Computed values

r2SCAN shifted to the HSE06 gap predicts that Tl<sub>3</sub>BiPa<sub>2</sub>O<sub>9</sub> (thallium bismuth protactinium oxide) [P-3m1] has a computed absorption threshold measured from the band-gap energy of 0.01 eV, an optical absorption edge at 10 μm⁻¹ (direct transitions only) of 3.76 eV, a direct absorption coefficient at 589 nm of 0.00 per μm and an ideal solar cell efficiency for a 0.5 μm thick absorber with direct absorption only of 19.8 %.
r²SCAN predicts that Y2IrAs [Amm2] has a Fermi-level DOS projected onto Y 4d orbitals (per eV per Y atom) of 0.15, a Fermi-level DOS projected onto Ir 5d orbitals (per eV per Ir atom) of 0.33, a Fermi-level DOS projected onto As 4s orbitals (per eV per As atom) of 0.010 and a Fermi-level DOS projected onto As 4p orbitals (per eV per As atom) of 0.21.
r²SCAN predicts that K<sub>4</sub>Ru<sub>2</sub>OBr<sub>10</sub> [I4/mmm] has an electronic band gap at the r2SCAN level without SOC of 0.76 eV.
r2SCAN+rVV10 shifted to the HSE06 gap gives Na<sub>2</sub>BaU<sub>2</sub>S<sub>7</sub> (sodium barium uranium sulfide) [I4/mmm] a long-wavelength refractive index of 2.59, an optical dielectric constant of 6.68, a 589 nm refractive index of 3.53, a long-wavelength refractive-index anisotropy of 0.015, a refractive-index anisotropy at 589 nm of 0.654 and an optical absorption edge at 1 μm⁻¹ (direct transitions only) of 2.03 eV.
r²SCAN predicts that Cs<sub>2</sub>KPuO<sub>5</sub> (cesium potassium plutonium oxide) [Immm] has a conduction-band density-of-states effective mass of 12 m₀, an effective density of states at the conduction band edge at room temperature of 1.1e+21 cm⁻³, a separation between the lowest conduction band and the next one of the same spin of 0.00 eV, a m<sub>h</sub> of 3.5 m₀, a hole density-of-states effective mass of 5.4 m₀ and a N<sub>V</sub> (300 K) of 3.2e+20 cm⁻³.
r2SCAN+rVV10 gives Ra<sub>2</sub>OI<sub>2</sub> [Ibam] an average Bader volume per Ra atom of 32.8 Å³, an average Bader volume per O atom of 17.0 Å³ and an average Bader volume per I atom of 54.0 Å³.
r²SCAN predicts that NdPt<sub>2</sub>Si<sub>2</sub> (neodymium platinum silicide) [P4/nmm] has a volume per atom of 18 A^3/atom.
r2SCAN+rVV10 gives α-GeSe [Pnma] a B/G of 1.43, a longitudinal sound velocity of 3.25 km s⁻¹, a transverse speed of sound of 1.95 km s⁻¹, an average sound velocity of 2.16 km s⁻¹, a θ<sub>D</sub> of 224 K and a minimum lattice thermal conductivity of 0.48 W/m·K.
r2SCAN+rVV10 predicts that Y6SiP2Te3 [C2/m] has a Fermi-level DOS projected onto Y 4d orbitals (per eV per Y atom) of 0.54, a Fermi-level DOS projected onto Si 3p orbitals (per eV per Si atom) of 0.11, a Fermi-level DOS projected onto P 3p orbitals (per eV per P atom) of 0.056, a Fermi-level DOS projected onto Te 5s orbitals (per eV per Te atom) of 0.003 and a Fermi-level DOS projected onto Te 5p orbitals (per eV per Te atom) of 0.080.
r2SCAN+rVV10 predicts that HfNb<sub>2</sub>Se<sub>6</sub> (hafnium niobium selenide) [C2/m] has an E<sub>f</sub> of -1.1 eV/atom.
r²SCAN predicts that HfZr<sub>4</sub>TiSi<sub>4</sub> (hafnium zirconium titanium silicide) [P4/m] has a density of states at the Fermi level of 0.57 per eV per atom.
r²SCAN gives CuCrHfS<sub>4</sub> (copper chromium hafnium sulfide) [Imma] a number of 3d electrons per copper atom in filled states of 9.7, a VBM-referenced center of mass of the occupied Cu 3d partial DOS of -1.81 eV, a number of 3d electrons per chromium atom in filled states of 4.7, a VBM-referenced center of mass of the occupied Cr 3d partial DOS of -2.59 eV, a number of 5d electrons per hafnium atom in filled states of 2.6 and a number of 3p electrons per sulfur atom in filled states of 4.7.
r²SCAN predicts that HfZr<sub>2</sub>NiRu<sub>2</sub>Al<sub>3</sub> [Amm2] has a volume per atom of 17 A^3/atom.
r2SCAN+rVV10 predicts that Rb<sub>3</sub>As (rubidium arsenide) [P6<sub>3</sub>/mmc] has an energy above hull (E<sub>hull</sub>) of 0.0 meV/atom, a cohesive energy of the solid of 1.81 eV/atom and a theoretical density of 3.30 g cm⁻³.
r²SCAN gives the La-Ga-Al compound La<sub>4</sub>GaAl<sub>3</sub> [Pmm2] a number of 4p electrons per gallium atom in filled states of 2.3, a centre of gravity of the occupied Ga 4p states with respect to the Fermi energy of -1.48 eV, a number of 3p electrons per aluminum atom in filled states of 2.2 and a centre of gravity of the occupied Al 3p states with respect to the Fermi energy of -1.40 eV.
r²SCAN predicts that Sr<sub>2</sub>MnCu<sub>3</sub>Ge<sub>4</sub> (strontium manganese copper germanide) [P-4m2] has a density of states at the Fermi level of 0.32 per eV per atom.
r²SCAN predicts that Ag<sub>5</sub>F (silver fluoride) [Cmmm] has an EFG V<sub>zz</sub> (F) of 5.21 ×10²¹ V/m² and an electric field gradient asymmetry η at the fluorine nucleus of 0.81.
r²SCAN gives ScPt2Ga2 [P21/m] an ε<sub>1</sub> at 633 nm of 5.8 and an optical dielectric constant (imaginary part, 633 nm) of 17.
r²SCAN gives the Mg-Ag-Zn compound Mg<sub>4</sub>Ag<sub>2</sub>Zn<sub>3</sub> [P-3m1] an Im ε<sub>inter</sub> at ħω = 3 eV of 6.3 and an Im ε<sub>inter</sub> at ħω = 5 eV of 1.5.
r2SCAN+rVV10 predicts that CHF<sub>2</sub>KO<sub>4</sub>S<sub>2</sub> [P2<sub>1</sub>/c] has an electron effective mass m<sub>e</sub>* along the b direction of 6.1 m₀, a m<sub>e</sub>* (⊥ bc) of 7.9 m₀ and an electron m* (∥ c) of 16 m₀.
r²SCAN predicts that the Ca-Pd-Zn compound Ca<sub>2</sub>Pd<sub>2</sub>Zn<sub>3</sub> [C2/m] has a bulk modulus of 60 GPa.
r²SCAN predicts that ScZrPt<sub>4</sub>Si<sub>2</sub> (scandium zirconium platinum silicide) [Amm2] has a modulus of rigidity (G) of 86.4 GPa, a Young's modulus E of 227 GPa, a transverse contraction ratio of 0.31, a theoretical density of 12.6 g cm⁻³, a bulk modulus of 201 GPa and an A<sub>U</sub> of 0.32.
r²SCAN gives the Sc-Mg-Au compound ScMg<sub>3</sub>Au<sub>2</sub> [Pmc2<sub>1</sub>] an average Bader charge of Sc of 1.57 e, an average Bader charge of Mg of 1.50 e and an average Bader charge of Au of -3.04 e.
r2SCAN+rVV10 gives KTaBr<sub>3</sub>Cl<sub>3</sub> [R3m] an electron effective mass of 1.60 m₀.
r2SCAN+rVV10 predicts that V<sub>2</sub>WSe<sub>6</sub> (vanadium tungsten selenide) [C2/m] has a slope of ln(magnetic moment) vs. ln(volume) of 1.10 and a bulk modulus of 34.5 GPa.
r²SCAN predicts that CaSc<sub>2</sub>Cu<sub>4</sub>Si<sub>4</sub> (calcium scandium copper silicide) [Immm] has a color coordinate L* of 76, a CIELAB red-green coordinate a* of -1, a CIELAB yellow-blue coordinate b* of 0.00 and a chroma C* of 1.
r²SCAN predicts that the Ta-Ni-Ir compound Ta<sub>2</sub>NiIr [I4/mmm] has an Im ε<sub>inter</sub> at ħω = 3 eV of 16 and an Im ε<sub>inter</sub> at ħω = 5 eV of 11.
HSE06 predicts that C<sub>15</sub>H<sub>18</sub>N<sub>2</sub>O<sub>5</sub> [P-1] has a computed E<sub>g</sub>^dir of 3.41 eV and a computed fundamental gap including spin–orbit effects of 3.35 eV.
r²SCAN gives Zr<sub>4</sub>AlC<sub>2</sub>Se [P-6m2] a bulk modulus of 142 GPa.
r²SCAN gives YPd4P2 [Pnma] a Drude plasma frequency of 2.84 eV, a √⟨v_F²⟩ of 4.06 ×10⁵ m/s, a ρλ of 26.2 ×10⁻¹⁶ Ω m², a minimum unscreened plasma frequency of 1.12 eV, a highest plasma frequency ω<sub>p</sub> in any direction of 4.03 eV and a resistivity scaling figure of merit ρλ for the best axis of 13.7 ×10⁻¹⁶ Ω m².
r2SCAN+rVV10 predicts that Au<sub>2</sub>SnTe<sub>3</sub> (gold tin telluride) [P-3m1] has a density of states at the Fermi level of 0.39 per eV per atom.
HSE06 gives Pa2N2S [P-3m1] a computed band gap of 0.3 eV.